DFT results

Task: estimate the DFT-PBEsol result for Cd substituting for Mn in MnCo₂Ge [Fm3̄m, No. 225] (1 out of 8).
Answer: density of states N(E) averaged over approximately E_F ± 0.4 eV 0.460 states/eV per atom, electron spin polarization in an energy window around E_F 52.05 %, net spin magnetisation per cell 35.01 μB and maximum site-projected spin moment 3.005 μB

Task: estimate the HSEsol result for the (001) surface of Hf2Sb [I4/mmm] (18.9 Å film).
Answer: WF 4.25 eV

Task: estimate the HSE06+D3 result for a nanosheet of TlCl₂Br [Cm, No. 8] (2-layer stack) (remark: doubtful).
Answer: ionization energy 8.10 eV

Task: estimate the r²SCAN+rVV10 result for a neutral Cs vacancy in Cs2TeO2F4 [C2/m] (36-atom cell).
Answer: net spin magnetisation per cell 1 μB and maximum site-projected spin moment 0.207 μB

Q: What does DFT-HSE06 give for ZrPtGa [P6₃/mmc, No. 194]?
A: The density of states N(E) averaged over approximately E_F ± 0.4 eV is 0.490 states/eV per atom.

Q: What does DFT-r2SCAN give for Sb substituting for Zn (next to 2 S and 2 Se) in Cd2Zn3S2Se3 [Imm2] (1 in 9)?
A: The ΔE_sub is 3.34 eV.

Q: What does DFT (LDA) give for the (010) surface of ScZr5N6 [C2/m] (4.8 Å film)?
A: The WF is 3.46 eV.

Q: What does DFT-r2SCAN give for the (010) surface plane of AgMnO₄ [P2₁/c, No. 14] (4.2 Å thin film)?
A: The average distance from each atom to its closest neighbor is 1.713 Å, the film thickness t from the outermost nuclear positions is 3.341 Å and the minimum distance between any two atoms is 1.599 Å.

Q: What does DFT-PBEsol give for Ag substituting for Pt in A15 Mo₃Pt [Pm3̄n, No. 223] (1 out of 8)?
A: The density of states N(E) averaged over approximately E_F ± 0.4 eV is 0.953 states/eV per atom.

Q: What does DFT-HSE06 give for a neutral Cd-site vacancy in CuCd₂GaTe₄ [I4̄2m, No. 121] (32-atom supercell, elemental reference states) (remark: doubtful: it includes the strain energy of another functional's geometry)?
A: The formation enthalpy is 2.77 eV.

Q: What does r²SCAN+SOC give for a neutral Si vacancy (site 3 of 6) in Sn2Si6C7Ge [Cm] (32-atom cell, from the pure elements) (remark: doubtful: it includes the strain energy of another functional's geometry)?
A: The formation enthalpy is 4.43 eV.

Q: What does optB88-vdW give for the (010) surface of In2B2As3Sb [Cm] (3.7 Å film)?
A: The theoretical direct band gap is 1.381 eV.

Task: estimate the r²SCAN+SOC result for a neutral Zr-site vacancy (site 2 of 2) in Zr₄AuSnC₂ [P6̄m2, No. 187] (32-atom supercell, elemental reference states).
Answer: formation enthalpy 4.46 eV

Task: estimate the DFT-r2SCAN result for Pb₄SnSeTe₄ [R3̄m, No. 166].
Answer: cell volume per atom 33.2 Å^3/atom

Q: What does rMS-RPBEl give for a neutral Ni-on-Ge antisite (4-fold site) in Ca2Ni4CuGe3 [P-4m2] (30-atom cell)?
A: The density of states N(E) averaged over approximately E_F ± 0.4 eV is 0.639 states/eV per atom.

Task: estimate the DFT-PBEsol result for Ge substituting for Sn in Ag₂ZnSnS₄ [I4̄, No. 82] (1 out of 4).
Answer: ΔE_sub 0.08 eV

Task: estimate the DFT-r2SCAN result for ScIr₂In [P4/mmm, No. 123].
Answer: lattice parameter along the a axis 4.340 Å and lattice constant c 3.505 Å

Q: What does DFT-r2SCAN give for the (100) surface plane of NbVO₅ [P4/nmm, No. 129] (13.5 Å thin film)?
A: The specific surface energy is 0.72 J/m².

Q: What does DFT-r2SCAN give for N substituting for O (2-fold site) in α-UO₃ [P3̄m1, No. 164] (1 out of 27)?
A: The net spin magnetisation per cell is 1 μB and the maximum site-projected spin moment is 0.559 μB.

Task: estimate the DFT-PBEsol result for Sb substituting for As (site 3 of 4) in In₂AlPAs₂ [P3m1, No. 156] (1 out of 16).
Answer: theoretical highest occupied to lowest unoccupied eigenvalue gap 0.188 eV

Q: What does DFT-r2SCAN give for a neutral Ta-site vacancy in Ta₂WCo₉ [P4/mmm, No. 123] (supercell of 48 atoms) (remark: doubtful: the cells may be in different spin or electronic states, so their differences needn't come from the stated change)?
A: The average outward movement of the atoms coordinating the defect site is -0.111 Å and the maximum change in position of a host atom is 0.126 Å.

Task: estimate the DFT (LDA) result for Ge substituting for Ga in Mo₂GaC MAX phase (1 out of 8).
Answer: density of states N(E) averaged over approximately E_F ± 0.4 eV 0.578 states/eV per atom

Task: estimate the DFT-HSE06 result for a neutral In-site vacancy (site 5 of 6) in In₆GaAlP₈ [R3m, No. 160] (supercell of 48 atoms) (remark: doubtful).
Answer: theoretical widest gap in the density of states around E_F 0.525 eV

Q: What does DFT-r2SCAN give for the (110) surface plane of Ni₃B [I4̄, No. 82] (11.8 Å thin film)?
A: The density of states N(E) averaged over approximately E_F ± 0.2 eV is 0.756 states/eV per atom.

Q: What does optB88-vdW give for Pd substituting for Al (6-fold site) in δ-Al₃Ni₂ (1 out of 18) (remark: doubtful: it includes the strain energy of another functional's geometry)?
A: The ΔE_sub is 1.41 eV.

Q: What does DFT-r2SCAN give for a neutral Si-site vacancy (site 2 of 2) in a sheet of SiAs₂ (supercell of 48 atoms)?
A: The ionization energy is 5.55 eV.

Q: What does BEEF-vdW give for In3Ga2As3Sb2 [Imm2] (remark: doubtful: it includes the strain energy of another functional's geometry)?
A: The formation energy is -0.15 eV atom⁻¹.

Task: estimate the PET-MAD-S 1.6 (machine-learned potential) result for Al substituting for Ge in Hf₅Ge₃ [P6₃/mcm, No. 193] (1 out of 12).
Answer: ΔE_sub 0.85 eV

Task: estimate the DFT (LDA) result for the (101) surface of CrAl4 [I4/m] (12.1 Å film) (remark: doubtful).
Answer: WF 4.36 eV

Task: estimate the DFT-r2SCAN result for a neutral Zn-site vacancy (site 3 of 4) in CdHgZn₄S₆ [P3m1, No. 156] (36-atom supercell, elemental reference states).
Answer: formation enthalpy 4.44 eV

Q: What does SG4 give for the (0001) surface plane of Ag₃Cu [P6₃/mmc, No. 194] (9.1 Å thin film)?
A: The WF is 4.47 eV.

Task: estimate the mBEEF result for TiSn₃S₈ [P3̄m1, No. 164].
Answer: theoretical widest gap in the density of states around E_F 0.871 eV and theoretical highest occupied to lowest unoccupied eigenvalue gap 0.871 eV